First-principles data

rhombohedral In6GaN2As5 in R3m, #160, neutral native gallium interstitial (Ga_i), 42 atoms/cell; HISS; density of states within about 0.4 eV of the Fermi energy: 0.072 states/eV per atom
tetragonal ScPt6Al in P4/mmm, #123, neutral platinum on the aluminum site (PtAl), 32 atoms/cell; DFT-PBEsol; density of states within about 0.4 eV of the Fermi energy: 0.733 states/eV per atom
tetragonal ordered La4Ge2.5Sn0.5 in I-4, #82; DFT-PBEsol; density of states within about 0.4 eV of the Fermi energy: 0.621 states/eV per atom
monoclinic In2Sb3GaTe9 in Cm, #8; DFT (LDA); density of states within about 0.4 eV of the Fermi energy: 0.239 states/eV per atom
tetragonal Au2Cu2SnBi in I4mm, #107, zinc substituting for gold (ZnAu) (next to 1 Au, 4 Bi, 4 Cu and 1 Sn), substituted fraction x = 1/10; DFT-PBEsol; density of states within about 0.4 eV of the Fermi energy: 0.346 states/eV per atom
TiCo4Au in F-43m; optB86b-vdW (remark: doubtful); density of states within about 0.4 eV of the Fermi energy: 1.305 states/eV per atom; spin polarisation near the Fermi level: -61.54 %; maximum local spin moment: 1.350 Bohr magnetons
tetragonal ordered TiVGe0.5Si0.5 in P4mm, #99; r2SCAN+SOC; density of states within about 0.4 eV of the Fermi energy: 0.552 states/eV per atom
Co4Ni3Ag in P-4m2; DFT-r2SCAN; density of states within about 0.4 eV of the Fermi energy: 0.933 states/eV per atom; spin polarisation near the Fermi level: -70.22 %; maximum local spin moment: 1.988 Bohr magnetons
monoclinic ordered SnS1.75Te0.25 in Pm, #6, neutral vacant tin site (VSn) (site 4 of 4), 24 atoms/cell; HISS; density of states within about 0.4 eV of the Fermi energy: 0.001 states/eV per atom
orthorhombic FePt3Ni2 in Cmmm, #65, neutral nickel on the platinum site (NiPt) (next to 2 Fe, 6 Ni and 4 Pt), 36 atoms/cell; DFT-PBEsol; density of states within about 0.4 eV of the Fermi energy: 1.219 states/eV per atom; spin polarisation near the Fermi level: -34.11 %; total spin magnetic moment of the cell: 32.83 Bohr magnetons; maximum local spin moment: 3.059 Bohr magnetons
cubic Zr3Ag in Pm-3n, #223, palladium substituting for silver (PdAg), 12.5% Pd doping; HSE12s; density of states within about 0.4 eV of the Fermi energy: 0.899 states/eV per atom
cubic MgHfPtZn in F-43m, #216; r2SCAN+SOC; density of states within about 0.4 eV of the Fermi energy: 0.379 states/eV per atom